Crystal, Case, Method, Remark, Result
one Ta atom on free-standing pristine monolayer 1H-TaS2, -, RPBE on rev-vdW-DF2 geometries, the same calculation in r2SCAN+rVV10 missed its lab check, E_sheet + E_free atom − E_sheet+atom at the most stable site 6.38 eV; E_TS − E_free atom for penetration through the sheet -3.68 eV
[ReO₃F(OH)]⁻ anion in water, "trig. bipyramidal, 2S + 1 = 1", ωB97M-V/SMD//B3LYP-D4 with 12 explicit outer waters, -, total intrinsic atomic orbital (IAO) charge on the outer waters -0.14 e
ZrO2/SiO2 on Si(001), mean line of the regular O atoms inside the amorphous ZrO2 in a stack, HSE06 ΔSCF, one small model of the interface; includes this model's interface dipole, "O 1s binding energy relative to the Si valence band maximum, calibrated to one experimental peak 530.40 eV"
gas-phase reaction HfCp2Cl2 + SiH(NH2)3 → HfHCpCl2 + Si(NH2)3(cyclo[CHCHCHCHCH]), second reactant: a molecular model of a hydride on nitride; surface modeled: silicon nitride, PW6B95-D3(BJ)//ωB97X-D3(BJ), not checked against measurements; the saddle lies below the separated products, enthalpy of the singlet transition state relative to the separated reactants at 298 K 162.6 kJ/mol
H₃PO₄-induced splitting of VO(OH)₂-OVO(OH)₂ (V₂O₅ model cluster) at its V–O bond under aqueous conditions, "alternative path (not the lowest found) with the incoming ligand adding to the metal first, 3 extra explicit waters, 1 M etchant", PBE0-D3(BJ)/SMD//B3LYP-D4, "this method missed its lab check; the metal has fewer neighbors than in many solids, so may react far more easily than its film; the metal may hold too few waters; ωB97M-V's barriers on metals are below measured ones; forms with a further bridge, which can be much lower, were left out", Δ‡G at 25 °C (greatest increase from the reactants or any preceding local minimum) 59.0 kJ/mol
organosilicate glass (SiCOH) with CH3/Si = 1 (Si₂₂C₂₂O₃₃H₆₆ model), "reaction Si-O + HF → Si-F + H-O of one molecule with one Si-O bond, one bond chosen as representative, 1.62 Å long, coordination 3 O + 1 C at the attacked Si and 2 Si at the leaving O, angle at that O 150°", rev-vdW-DF2 on r2SCAN+rVV10 geometries, the same calculation in r2SCAN+rVV10 missed its lab check on reaction energies; the glass is a bond-switching model, "reaction energy ΔE referenced to the isolated molecule and the bare glass, negative if favorable -0.42 eV"
Al(CH3)Br2 adsorbed on Al/Sc-terminated Al3Sc(111), -, detailed balance with unit sticking on r2SCAN+rVV10//rev-vdW-DF2, "the same calculation in rev-vdW-DF2 missed its lab check on binding energies; some starts fell apart, so it may be short-lived", log₁₀ of the desorption rate coefficient in s⁻¹ at 200 °C -3.4; log₁₀ of the desorption rate coefficient in s⁻¹ at 300 °C 0.1; log₁₀ of the desorption rate coefficient in s⁻¹ at 400 °C 2.5
amorphous In-Ga oxide (In:Ga = 2:1), "O atom (neighbours Ga at 1.87 Å (which has 3 O), Ga at 2.08 Å (6 O), In at 2.19 Å (5 O), In at 2.39 Å (6 O); 2.68 Å from the defect) at an O vacancy (charge +1; the missing O was bonded to 2 In and 1 Ga; nearest metals Ga at 1.8 Å, In at 2.2 Å, In at 2.6 Å, In at 3.2 Å and In at 3.4 Å)", LAK on r2SCAN geometries, not checked against measurements; a learned potential made the glass; it may ionize in a larger cell; this form is never the stable one in HSE06, ¹⁷O isotropic hyperfine coupling constant -69.2 MHz; smallest-magnitude principal value of the ¹⁷O hyperfine tensor -59.8 MHz; intermediate-magnitude principal component of the oxygen-17 hyperfine interaction -60.1 MHz; oxygen-17 principal hyperfine parameter A of largest magnitude -87.7 MHz
aqueous cleavage of the Si-N bond of Si(OH)2-NH in the ring Si(OH)2NH(SiH2NH)3 (a cluster model of silicon nitride) by water, "3 additional explicit water molecules, pure water, associative mechanism", r2SCAN-D4/SMD//B3LYP-D4, this method missed its lab check, "relative Gibbs energy of the pre-reactive complex (25 °C, separated reactants as zero) 6.3 kJ/mol; G(TS1) − G(separated reactants) for Si–O formation at 25 °C 59.3 kJ/mol; relative Gibbs energy of intermediate 1 (adduct, 25 °C, separated reactants = 0) 55.2 kJ/mol; ΔG(TS2, 3 H transfers) vs. separated reactants at 25 °C 69.2 kJ/mol; Gibbs free energy of the second intermediate (adduct) relative to the separated reactants at 25 °C 36.5 kJ/mol; Gibbs free energy of TS3 (Si-N bond cleavage) relative to the separated reactants at 25 °C 39.2 kJ/mol"
"aqueous cleavage of the Si-Si bond of Si(OH)-Si at a corner of a ten-atom cage cut from silicon and capped with H, as on a (111) face (a cluster model of silicon) by HF", "3 additional explicit water molecules, 1 M etchant, associative mechanism", B3LYP-D4/C-PCM, "this method missed its lab check; rough, as its top isn't a saddle", ΔG(lower → upper point) at T = 25 °C using the barrier-determining pair from ωB97M-V 104.3 kJ/mol
atomic Cl adsorbed on Al-terminated θ-CuAl2(001) precovered with 13.7 O per nm², lateral cell area: 1.46 nm², r2SCAN+rVV10//rev-vdW-DF2, the same calculation in rev-vdW-DF2 missed its lab check on clean surfaces; the surface itself rearranges; the layer rearranges into a lower form than its reference; the layer has a lower arrangement that the search missed; may include a further rebuilding of the surface, adsorbate binding energy (negative = attractive) -4.57 eV; coverage-induced change in adsorption energy from the clean surface (positive if weaker) -0.66 eV
a-InGaZnO (In:Ga:Zn = 4:1:1), "O atom (bonded to 2 In and 2 Zn at 1.96 to 2.31 Å), no defects, quench #4", r2SCAN with semicore states, such values missed their lab check; a learned potential made the glass, oxygen-17 quadrupolar coupling C_Q 1.04 MHz
amorphous HfO₂ with 6.7×10¹⁴ OH/cm², "reaction O-H* + Hf(OtBu)4 → O-Hf(OtBu)3* + tBuOH (Hf(OtBu)4 = tetrakis(tert-butoxo)hafnium) at a full inhibitor layer of aniline (bound by aniline + OH* → C6H6N* + H2O; 4.2 per nm²), slab cell with a surface area of 1.19 nm²", rev-vdW-DF2//r2SCAN+rVV10, "not checked against measurements; a surface atom is drawn up, over an unknown barrier; an unconfirmed saddle; one patch of a glass that a learned potential made", "apparent barrier (transition state vs. separated reactants) 1.57 eV; ΔE‡ shift of the TS level by the inhibitor (inhibited − uninhibited, best site on each) 3.08 eV"
electron-impact ion-pair formation from gas-phase LaF₃ giving LaF₂⁺ and F⁻, -, PBE0-D3(BJ)//ωB97X-D3(BJ), not checked against measurements, thermochemical threshold at 0 K 8.98 eV
reaction Ru(MeCp)2(g) + CH3CH(CH3)OH(g) → Ru(s) + CH3C(CH3)O(g) + 4 CH3CCH(g), -, ωB97M-V with measured sublimation enthalpies, this method missed its lab check, heat of reaction at 298 K (ΔH) 6.57 eV
"W(110), with half a layer of O in threefold hollows (2×1)", "reaction BuSH → SBu* + H* (by S-H scission, on the surface's metal atoms; BuSH = butanethiol), 1.13 nm² cell, gas at 10 Pa", transition-state theory on optB88-vdW//r2SCAN+rVV10, r2SCAN+rVV10 missed its lab check on sticking probabilities, "activation energy of the reaction from the adsorbed state, from the local Arrhenius slope at 250 °C 0.33 eV; log k (base 10, k in s⁻¹) for the surface reaction from the adsorbed state at 250 °C 9.6; log10 of the backward rate constant (s⁻¹) at 250 °C -0.5; log10 of the reactive sticking coefficient at 250 °C 0.0"